Computed values

Compound & Symmetry & Theory & Heat of formation [eV atom⁻¹] \\
\hline
SrCaGe2O6 & Pmc21 & r2SCAN meta-GGA & -2.44 \\
HgCdSe$_2$ & Pna2$_1$ & r²SCAN+rVV10 & -0.47 \\
MgIn$_2$Ga & P6$_3$/mmc & r2SCAN meta-GGA & 0.06 \\
CoPdGe & Cmcm & DFT (PBEsol) & -0.26 \\
Au$_5$Ge$_3$F & P1 & r2SCAN meta-GGA & -0.23 \\
Pd$_5$Te & P6$_3$22 & DFT (PBEsol) & -0.21 \\
RbLiCl$_2$ & C2/c & PBE0 & -2.02 \\
SnHfBaTe5 & P1, triclinic & r2SCAN meta-GGA & -0.92 \\